{"formula": "scheelite-type AgReO4(001) surface", "case": "11.6-Å-thick slab", "xc": "DFT-PBE", "calculated E_gap [eV]": 2.24}